Q: What does r2SCAN+rVV10 give for nonpolar layered hexagonal Al0.67Sc0.33N in which the layers are held flat, magnesium substitutes for 18.8% of the cations and 6.25% of the nitrogen sites are left empty to compensate (stress-free, Al23Sc16Mg9N45 SQS supercell, one configuration)?
A: The volume per cation site is 22.87 Å³ and the c/a ratio is 1.220.

Task: estimate the r2SCAN+rVV10 result for polar orthorhombic (Pca21) Hf0.5Zr0.5O2 with Al on 6.25% of the cation sites, compensating vacancies on 1.56% of the O sites and uncompensated vacancies on 3.12% of the O sites (stress-free, one quasi-random Hf15Zr15Al2O61 cell, uniform polarization reversal through the tetragonal structure).
Answer: volume per cation site (at the transition state) 33.20 Å³ and theoretical band gap (at the transition state) 1.20 eV

Task: estimate the r2SCAN+rVV10 result for Pca2₁ HfO2 with Sc on 12.5% and Ta on 12.5% of the cation sites (no applied stress, one quasirandom Hf24Sc4Ta4O64 supercell, single-domain homogeneous reversal, Pbcm-mediated, O crossing from one side of the cation planes to the other).
Answer: volume per cation site (at the transition state) 32.03 Å³ and theoretical band gap (at the transition state) 4.03 eV

Q: What does r2SCAN+rVV10 give for ZrO2:(Gd,F) in the polar Pca2₁ phase, 6.25% cation-site Gd and 3.12% anion-site F (σ = 0, one Zr30Gd2O62F2 SQS supercell, coherent polarization reversal with polar/spacer layer exchange) (remark: 4f levels left out)?
A: The volume per cation site (at the transition state) is 34.55 Å³ and the theoretical band gap (at the transition state) is 4.61 eV.